Simulation summary

Formula; Symmetry; Theory; Remark; Result
CoMnSe2; P-4m2, #115; r2SCAN+U+rVV10 and HSE06; signs depend on the cell's orientation; "piezoelectric modulus d15 10.9 pC/N; piezoelectric modulus d31 5.3 pC/N"
Sr3CaNi2W2O12; P1, #1; r2SCAN+U and HSE06; signs depend on the cell's orientation; "piezoelectric modulus d21 0.3 pC/N; piezoelectric modulus d22 0.7 pC/N; piezoelectric modulus d23 -0.6 pC/N; piezoelectric modulus d24 -1.6 pC/N; piezoelectric modulus d25 -0.3 pC/N; piezoelectric modulus d26 -0.5 pC/N"
Cu2CrSe4; P-42m, #111; r2SCAN+rVV10 and r2SCAN; signs depend on the cell's orientation; "piezoelectric modulus d14 11.3 pC/N; piezoelectric modulus d36 13.1 pC/N"
orthorhombic ZnSnN2; Pna21; DFT (r2SCAN); signs depend on the cell's orientation; "piezoelectric modulus d15 -6.0 pC/N; piezoelectric modulus d24 -5.2 pC/N; piezoelectric modulus d31 -2.4 pC/N; piezoelectric modulus d32 -2.7 pC/N; piezoelectric modulus d33 5.0 pC/N"
AgZnGaS3; Cm, #8; DFT (r2SCAN); signs depend on the cell's orientation; "piezoelectric modulus d11 -3.1 pC/N; piezoelectric modulus d12 0.1 pC/N; piezoelectric modulus d13 2.9 pC/N; piezoelectric modulus d15 2.5 pC/N; piezoelectric modulus d24 -2.7 pC/N; piezoelectric modulus d26 -0.7 pC/N"
LiCdPO4; Pna21; DFT (r2SCAN); signs depend on the cell's orientation; "piezoelectric modulus d15 -0.6 pC/N; piezoelectric modulus d24 -6.0 pC/N; piezoelectric modulus d31 3.3 pC/N; piezoelectric modulus d32 -9.6 pC/N; piezoelectric modulus d33 -0.7 pC/N"
La5Gd3O12; P1; r2SCAN and HSE06; signs depend on the cell's orientation; "piezoelectric modulus d31 0.0 pC/N; piezoelectric modulus d32 -0.1 pC/N; piezoelectric modulus d33 -0.3 pC/N; piezoelectric modulus d34 -0.2 pC/N; piezoelectric modulus d35 -0.1 pC/N; piezoelectric modulus d36 -0.1 pC/N"
Na6ZnS4; P63mc, #186; DFT (r2SCAN); signs depend on the cell's orientation; "piezoelectric modulus d15 6.6 pC/N; piezoelectric modulus d31 4.5 pC/N; piezoelectric modulus d33 -11.7 pC/N"
Ca2AlCrO5; Ima2, #46; r2SCAN+U and HSE06; signs depend on the cell's orientation; "piezoelectric modulus d15 -4.6 pC/N; piezoelectric modulus d24 -1.0 pC/N; piezoelectric modulus d31 -3.4 pC/N; piezoelectric modulus d32 -0.9 pC/N; piezoelectric modulus d33 2.1 pC/N"
NH4LiBeF4; Pna21; DFT (r2SCAN); signs depend on the cell's orientation; "piezoelectric modulus d15 5.3 pC/N; piezoelectric modulus d24 17.7 pC/N; piezoelectric modulus d31 2.0 pC/N; piezoelectric modulus d32 10.0 pC/N; piezoelectric modulus d33 -5.9 pC/N"
Ho3GaS6; Cmc21, #36; DFT (r2SCAN); signs depend on the cell's orientation; "piezoelectric modulus d15 2.5 pC/N; piezoelectric modulus d24 -0.6 pC/N; piezoelectric modulus d31 -0.6 pC/N; piezoelectric modulus d32 -1.9 pC/N; piezoelectric modulus d33 1.5 pC/N"
ScTi2O5; Cc; r2SCAN+U and HSE06; signs depend on the cell's orientation; "piezoelectric modulus d11 -1.0 pC/N; piezoelectric modulus d12 -0.8 pC/N; piezoelectric modulus d13 1.0 pC/N; piezoelectric modulus d15 -0.9 pC/N; piezoelectric modulus d24 1.1 pC/N; piezoelectric modulus d26 -4.7 pC/N"
Zn2GeSiN4; I-4, #82; DFT (r2SCAN); signs depend on the cell's orientation; "piezoelectric modulus d14 2.7 pC/N; piezoelectric modulus d15 -0.1 pC/N; piezoelectric modulus d31 -0.2 pC/N; piezoelectric modulus d36 2.2 pC/N"
KLiN2H4S2O6; P21; DFT (r2SCAN); signs depend on the cell's orientation; "piezoelectric modulus d14 3.2 pC/N; piezoelectric modulus d16 -1.6 pC/N; piezoelectric modulus d21 -2.1 pC/N; piezoelectric modulus d22 -5.3 pC/N; piezoelectric modulus d23 5.8 pC/N; piezoelectric modulus d25 2.6 pC/N"
SnV3O8; P1, #1; PBEsol+U; signs depend on the cell's orientation; "piezoelectric modulus d31 2.2 pC/N; piezoelectric modulus d32 -1.7 pC/N; piezoelectric modulus d33 -3.7 pC/N; piezoelectric modulus d34 -2.6 pC/N; piezoelectric modulus d35 2.1 pC/N; piezoelectric modulus d36 -3.2 pC/N"
Cu2CdSiTe2S2; Fmm2, #42; DFT (r2SCAN); signs depend on the cell's orientation; "piezoelectric modulus d15 -5.4 pC/N; piezoelectric modulus d24 6.4 pC/N; piezoelectric modulus d31 -2.4 pC/N; piezoelectric modulus d32 -0.4 pC/N; piezoelectric modulus d33 4.4 pC/N"
ordered Hf0.875Ti0.125O2; P1, #1; DFT (r2SCAN); signs depend on the cell's orientation; "piezoelectric modulus d21 0.4 pC/N; piezoelectric modulus d22 6.8 pC/N; piezoelectric modulus d23 14.4 pC/N; piezoelectric modulus d24 14.2 pC/N; piezoelectric modulus d25 -11.2 pC/N; piezoelectric modulus d26 -1.0 pC/N"
MgCdSe2; Pmc21; r2SCAN+rVV10 and r2SCAN; signs depend on the cell's orientation; "piezoelectric modulus d15 12.1 pC/N; piezoelectric modulus d24 12.1 pC/N; piezoelectric modulus d31 4.6 pC/N; piezoelectric modulus d32 4.4 pC/N; piezoelectric modulus d33 -8.7 pC/N"
La3Si6N11; P4bm, #100; DFT (r2SCAN); signs depend on the cell's orientation; "piezoelectric modulus d15 -5.9 pC/N; piezoelectric modulus d31 0.4 pC/N; piezoelectric modulus d33 -6.4 pC/N"
Ba3Sr3As4P2; P-62m; r2SCAN+rVV10 and r2SCAN; signs depend on the cell's orientation; piezoelectric modulus d11 -1.4 pC/N
BiTa3(PO4)6; R3, #146; DFT (r2SCAN); signs depend on the cell's orientation; "piezoelectric modulus d11 -0.7 pC/N; piezoelectric modulus d14 -1.1 pC/N; piezoelectric modulus d15 0.0 pC/N; piezoelectric modulus d22 1.3 pC/N; piezoelectric modulus d31 2.0 pC/N; piezoelectric modulus d33 -1.7 pC/N"
AgAlTeS; Cc, #9; r2SCAN+rVV10 and r2SCAN; signs depend on the cell's orientation; "piezoelectric modulus d31 -0.8 pC/N; piezoelectric modulus d32 0.9 pC/N; piezoelectric modulus d33 0.4 pC/N; piezoelectric modulus d35 2.7 pC/N"
Bi3MnO7; Pm, #6; r2SCAN+U and HSE06; signs depend on the cell's orientation; "piezoelectric modulus d31 1.8 pC/N; piezoelectric modulus d32 -0.5 pC/N; piezoelectric modulus d33 6.0 pC/N; piezoelectric modulus d35 -5.1 pC/N"
Bi2OS2; Cmc21, #36; DFT (r2SCAN); signs depend on the cell's orientation; "piezoelectric modulus d15 -38.2 pC/N; piezoelectric modulus d24 26.2 pC/N; piezoelectric modulus d31 -4.8 pC/N; piezoelectric modulus d32 35.5 pC/N; piezoelectric modulus d33 -51.8 pC/N"